DFT results

| Formula | Space group | System | Functional | Remark | Result |
|---|---|---|---|---|---|
| YScO3 | R32 | nitrogen at the oxygen position (site 1 of 2), sublattice concentration 1/18 | SevenNet-l3i5 (machine-learned potential) | - | substitution energy 5.15 eV |
| Ti2CoAl3 | Pmm2 | gallium at the aluminum position (site 5 of 6), with 8.33% gallium | AM05 | doubtful: differences from other cells or methods may come from unequal k-meshes, smearings or other settings | net spin moment of the cell 0.870 μB; largest spin moment on one atom 0.343 μB |
| NaBiSe2 (11-20) | R3m | 4.9 Å slab | HSE06@PBE | - | calculated band gap 2.08 eV |
| CoPdGe (100) | P4/nmm | 5.4 Å slab | r2SCAN meta-GGA | - | net magnetic moment 0.49 μB per atom |
| SiC | P3m1 | Mo substituting for Si (site 2 of 5), 1 in 20 | DFT (PBE) | doubtful: it includes the strain energy of another functional's geometry | substitution energy 4.04 eV |
| Nb4C3N | P-6m2 | tungsten at the niobium position (next to 6 C), with 12.5% tungsten | r2SCAN meta-GGA | - | density of states within about 0.4 eV of the Fermi level 0.569 states/eV per atom |
| Sc4InAl2GaN8 | P2/m | zinc at the aluminum position, sublattice concentration 1/4 | DFT (PBEsol) | - | substitution energy 3.46 eV |
| InGaAlAs3 | Pm | Zn substituting for Al (site 1 of 2), 1 in 4 | DFT (PBEsol) | - | substitution energy 0.96 eV |
| ScGaAl2N4 | P3m1 | neutral nitrogen monovacancy (next to 3 Ga and 1 Sc), 32-atom supercell, elemental reference states | DFT (PBE) | doubtful: it includes the strain energy of another functional's geometry | formation energy 2.49 eV |
| Si6C5Ge | P1 | arsenic at the germanium position, sublattice concentration 1/4 | DFT (PBEsol) | - | substitution energy -0.11 eV |
| SrCaZnN2 | Cmcm | - | PW91 | doubtful: it includes the strain energy of another functional's geometry | energy of mixing from Ca2ZnN2 and Sr2ZnN2 in the I4/mmm structure 23.44 meV/atom |
| MgZn7O8 | P3m1 | neutral Zn vacancy (site 5 of 7), 48-atom cell | r2SCAN meta-GGA | doubtful: the moment doesn't fit the electron count, so bands are partly filled on this k-mesh | calculated widest gap near the Fermi level 1.294 eV; calculated gap between filled and empty levels 0.000 eV |